Calculated properties

formula, space group, system, functional, result
orthorhombic O3Rb2Zr, Cmc21, "gap: G0W0, wavelength: 589, thickness: 500", r2SCAN meta-GGA, computed Kane parameter Ep for the transition across the lowest direct bandgap 0.02 eV
rhombohedral B2MgO6Ti, R-3, -, HSE06 hybrid DFT, computed bandgap energy 4.77 eV
YbZnF4, I41/a, -, HSE06 hybrid DFT, computed bandgap energy 0.54 eV
orthorhombic As4K4Ra2Sn, Cmc21, -, r2SCAN+rVV10, density 4.32 g/cm^3; cohesive energy of the solid 2.88 eV per atom
orthorhombic InTi3, Pmmn, -, r2SCAN meta-GGA, density 5.89 g/cm^3; formation energy with respect to competing phases 6 meV per atom; cohesive energy of the solid 4.30 eV per atom; Fermi-level density of states 0.67 per eV per atom
orthorhombic F7RhZn, Imma, -, DFT (PBE), largest site-resolved magnetic moment 0.92 μB; saturation magnetization 0.00 T; energy by which FM order is favored over the best competing order -3 meV per magnetic atom
orthorhombic Co2Cs2O5, Cccm, -, r2SCAN meta-GGA, V/N 20.4 Å³/atom
Tl2CdGeS4, I-42m, -, r2SCAN+rVV10, formation energy from the elements -0.57 eV per atom